3R-MoSe₂ (R3m)
functional: PBE+D3(BJ)
C44: 23.62 GPa
maximum zone-centre phonon frequency ω_max of the modelled cell: 346.1 cm⁻¹

PtNi₂Cu₂Al₅ (P3m1)
functional: SevenNet-l3i5 (machine-learned potential)
C44: 28.32 GPa
Hill-averaged Poisson ratio: 0.374
polycrystalline P-wave velocity: 5.273 km/s
polycrystalline transverse sound velocity: 2.363 km/s
Debye temperature (elastic): 326.0 K

Ga₃PAsSb (P3m1)
functional: PET-MAD-S 1.6+D3(BJ) (machine-learned potential)
C44: 35.31 GPa
Hill-averaged Poisson ratio: 0.248
Vickers hardness H_V from an empirical formula: 5.845 GPa
polycrystalline P-wave velocity: 4.736 km/s
polycrystalline transverse sound velocity: 2.742 km/s
Debye temperature (elastic): 316.4 K

Fe₁₂SnPbBi₂ (P6̄m2)
functional: PET-OMat-S (machine-learned potential)
C44: 51.05 GPa
maximum zone-centre phonon frequency ω_max of the modelled cell: 249.5 cm⁻¹
ΔE_mix vs. P6̄m2 Fe₆SnBi and P6̄m2 Fe₆PbBi: 2.578 meV per atom
Hill-averaged Poisson ratio: 0.280
polycrystalline P-wave velocity: 3.768 km/s
polycrystalline transverse sound velocity: 2.083 km/s

InAlO₃ (R32)
functional: PBEsol
C44: 82.27 GPa
Hill-averaged Poisson ratio: 0.306
polycrystalline P-wave velocity: 7.331 km/s
polycrystalline transverse sound velocity: 3.876 km/s
Debye temperature (elastic): 587.7 K

LaSc2BiO6 (R3)
functional: SevenNet-l3i5 (machine-learned potential)
C44: 57.66 GPa

Cu₁₂AlZnBi₂ (P6̄m2)
functional: SevenNet-l3i5 (machine-learned potential)
C44: 30.60 GPa
maximum zone-centre phonon frequency ω_max of the modelled cell: 278.7 cm⁻¹
ΔE_mix vs. P6̄m2 Cu₆AlBi and P6̄m2 Cu₆ZnBi: 0.188 meV per atom

TiSiC₂ (P6₃mc)
functional: MACE-MPA-0 (machine-learned potential)
C44: 52.73 GPa
Hill-averaged Poisson ratio: 0.340
polycrystalline P-wave velocity: 8.411 km/s
polycrystalline transverse sound velocity: 4.145 km/s
Debye temperature (elastic): 607.7 K

In2S3 (R-3c)
functional: r2SCAN
C44: 22.46 GPa
Hill-averaged Poisson ratio: 0.351
polycrystalline P-wave velocity: 4.970 km/s
polycrystalline transverse sound velocity: 2.384 km/s
Debye temperature (elastic): 283.5 K

BaCoNiAs2 (I-4m2)
functional: PET-OMat-S (machine-learned potential)
C44: 35.19 GPa

Mg₂CdZnS₄ (P3m1)
functional: SevenNet-0+D3(BJ) (machine-learned potential)
C44: 16.51 GPa

ordered Sn₀.₅Ge₀.₂₅Si₀.₂₅ (R3m)
functional: PBE
C44: 28.59 GPa
Hill-averaged Poisson ratio: 0.234
Vickers hardness H_V from an empirical formula: 4.850 GPa
polycrystalline P-wave velocity: 4.367 km/s
polycrystalline transverse sound velocity: 2.573 km/s
Debye temperature (elastic): 276.5 K

YScN₂ (P4/mmm)
functional: PET-OMat-S+D3(BJ) (machine-learned potential)
C44: 137.2 GPa

Hg3Zn3Se5Te (P3m1)
functional: SevenNet-l3i5 (machine-learned potential)
C44: 9.65 GPa
Hill-averaged Poisson ratio: 0.370

LiBiHf₂O₆ (R3)
functional: SevenNet-l3i5 (machine-learned potential)
C44: 49.37 GPa
maximum zone-centre phonon frequency ω_max of the modelled cell: 737.9 cm⁻¹
Hill-averaged Poisson ratio: 0.283
polycrystalline P-wave velocity: 4.543 km/s
polycrystalline transverse sound velocity: 2.497 km/s
Debye temperature (elastic): 350.4 K

InGa3PBi3 (R3m)
functional: PET-OMAD-S (machine-learned potential)
C44: 16.37 GPa
maximum zone-centre phonon frequency ω_max of the modelled cell: 286.4 cm⁻¹
Hill-averaged Poisson ratio: 0.326
polycrystalline P-wave velocity: 3.162 km/s
polycrystalline transverse sound velocity: 1.608 km/s
Debye temperature (elastic): 173.1 K

MnNiAs2O6 (R3m)
functional: PBEsol
C44: 41.22 GPa
maximum zone-centre phonon frequency ω_max of the modelled cell: 717.5 cm⁻¹
maximum spin magnetic moment on a single atom: 2.872 μB
Hill-averaged Poisson ratio: 0.300
polycrystalline P-wave velocity: 5.804 km/s
polycrystalline transverse sound velocity: 3.100 km/s

VMnCrAlO₆ (R3)
functional: PET-OMat-S (machine-learned potential)
C44: 74.49 GPa
maximum zone-centre phonon frequency ω_max of the modelled cell: 666.7 cm⁻¹

CdHgZn₂S₄ (P3m1)
functional: Stillinger-Weber (force field)
C44: 27.60 GPa
Hill-averaged Poisson ratio: 0.323
polycrystalline P-wave velocity: 4.881 km/s
polycrystalline transverse sound velocity: 2.495 km/s
Debye temperature (elastic): 295.9 K

Ge2Sn3Si3 (R3m)
functional: PET-OMAD-S (machine-learned potential)
C44: 26.12 GPa
maximum zone-centre phonon frequency ω_max of the modelled cell: 366.0 cm⁻¹

InAlSbAs (P3m1)
functional: SevenNet-0 (machine-learned potential)
C44: 16.39 GPa
Hill-averaged Poisson ratio: 0.341
polycrystalline P-wave velocity: 3.890 km/s
polycrystalline transverse sound velocity: 1.910 km/s
Debye temperature (elastic): 205.7 K

In5As2Sb3 (I-4m2)
functional: PBE
C44: 26.97 GPa
Hill-averaged Poisson ratio: 0.281
Vickers hardness H_V from an empirical formula: 3.151 GPa
polycrystalline P-wave velocity: 3.572 km/s
polycrystalline transverse sound velocity: 1.971 km/s
Debye temperature (elastic): 202.5 K

MnBiFeRuO₆ (R3)
functional: CHGNet 0.3.0 (machine-learned potential)
remark: not the ground state
C44: 33.62 GPa
maximum zone-centre phonon frequency ω_max of the modelled cell: 531.5 cm⁻¹
Hill-averaged Poisson ratio: 0.364
polycrystalline P-wave velocity: 4.673 km/s
polycrystalline transverse sound velocity: 2.163 km/s
Debye temperature (elastic): 316.4 K

ordered Cd₀.₂₅Zn₀.₇₅O (R3m)
functional: MACE-MPA-0 (machine-learned potential)
C44: 25.05 GPa